r2SCAN+rVV10 predicts that acetylacetone (enol) adsorbed on hydroxylated monoclinic ZrO2(-111), with 4.5 bridging OH per nm² (coverage 0.75 per nm², intact) (remark: at best metastable, as a reacted form is lower in r2SCAN+rVV10; a bond of the surface opens) has a shortest bond length between an O atom of the adsorbate and an Zr atom of the surface of 2.13 Å, a shortest bond length between an C atom of the adsorbate and an O atom of the surface of 1.50 Å, a largest adsorption-induced change in C-O bond length of 0.124 Å and a largest change in d(C–C) from the free to the adsorbed molecule of 0.085 Å.